Calculated properties

- (0001)-oriented β-Si3N4 with surface concentrations of 6.0 × 10¹⁴ NH2/cm² and 6.0 × 10¹⁴ NH/cm², C atom (in C2H10HfN3; bonded to 3 H and N; one of 2 alike) of the adsorbed product of the step N-Hf(NH2)(NMe2)2* + NH3 → N-Hf(NH2)2(NMe2)* + HNMe2 (earlier: Hf(NMe2)4 binds at N-H and loses NMe2 as HNMe2, then NH3 replaces the grafted group's NMe2 with NH2, releasing HNMe2), at a coverage of 0.67/nm²: PBEsol ΔSCF on r2SCAN+rVV10 geometries (remark: its lab check passed, but had no case like this; the product may have lower forms) C 1s BE (vs. E_vac of the adsorbate-free surface, one-point calibration to experiment) 289.12 eV
- an α-In2Se3-type monolayer of Ga2Se3 at the transition state of uniform reversal with its dipole opposite to the polar form's, the polar form is taken with its fourfold metal below and sixfold above, in an applied vertical field D/ε0, positive upward, atoms held fixed: r2SCAN+rVV10 (remark: not checked against measurements) relative energy with respect to the polar structure at -2 V/nm 67.34 meV per 5-atom cell, relative energy with respect to the polar structure at -1 V/nm 54.74 meV per 5-atom cell, relative energy with respect to the polar structure at -0.4 V/nm 47.17 meV per 5-atom cell, relative energy with respect to the polar structure at 0 V/nm 42.11 meV per 5-atom cell, relative energy with respect to the polar structure at 0.4 V/nm 37.05 meV per 5-atom cell, relative energy with respect to the polar structure at 1 V/nm 29.45 meV per 5-atom cell
- one added water molecule (whole or as two hydroxyls) in amorphous InGaZnO4 (cooled at 270 K/ps), at a site beside a void where it rests at charge 0 as two hydroxyls, with O bonded to Ga at 1.85 Å, In at 2.09 Å, and O bonded to Zn at 1.96 Å, Zn at 2.01 Å, Zn at 2.15 Å, Fermi level at the conduction band minimum, against water vapour: DD-PBE0 (remark: a learned potential made the glass; not checked against measurements, and a related check on crystals missed; without dispersion; one site in one model) E_f (q = 0) -1.89 eV
- hydroxylated m-ZrO2(-111) with 4.5 bridging OH/nm², reaction O-H* + MoO2Cl2 → O-MoOCl2(OH)*, in-plane cell area 1.33 nm²: HSE06-D3(BJ)//r2SCAN+rVV10 (remark: r2SCAN+rVV10 missed its lab check on barriers; includes a rearrangement of the surface) surface reaction barrier starting from the adsorbed state 1.24 eV
- a-HfO2 with a surface OH coverage of 6.7 per nm², reaction O-H* + MoCl5 → O-MoCl4* + HCl at a full inhibitor layer of 3-hexyne (bound by hexyne + H* → C6H11*; 2.5 per nm²), in-plane cell area 1.19 nm²: optB88-vdW//r2SCAN+rVV10 (remark: not checked against measurements; one patch of a glass that a learned potential made) reaction energy from the separated reactants to the separated products -0.21 eV
- w-AlN:Er with Er at 25% of cation sites, no applied stress, one quasirandom Al36Er12N48 supercell, lowest-energy route found for polarity inversion of 48 f.u., path unconstrained: r2SCAN+rVV10 (remark: not checked against measurements) transition-state energy for polarization switching, relative to the initial polar state 66.9 meV per formula unit
- PSG with a 1:8 P:Si atomic ratio (modeled as Si32P4O74), reaction P-O + H2 → P-H + H-O of one molecule with one P-O bond, average of 3 typical bonds: rev-vdW-DF2 on r2SCAN+rVV10 geometries (remark: barely checked against measurements; the glass is a bond-switching model; probably about 0.2 eV too low, to judge by coupled cluster on molecules; the H passes by way of another atom; at some sites a higher saddle may lie on the way) transition state energy ETS (referenced to the free gas and pristine glass) 2.27 eV, activation energy relative to the molecule's lowest-energy state next to the bond 2.26 eV
- formation of cyclo[CCH(O)CHCHCHCH]* and H* from cyclo[CCH(O)CH2CHCHCH]* on the Ru(10-11) facet: harmonic transition-state theory on r2SCAN+rVV10//rev-vdW-DF2 (remark: the same calculation in rev-vdW-DF2 missed its lab check on barriers) base-10 logarithm of the forward reaction rate constant in s⁻¹ at 200 °C 10.4, base-10 logarithm of the forward reaction rate constant in s⁻¹ at 300 °C 10.8, base-10 logarithm of the forward reaction rate constant in s⁻¹ at 400 °C 11.2, log10 of the reverse rate constant in s⁻¹ at 300 °C, per site at unit coverages 4.6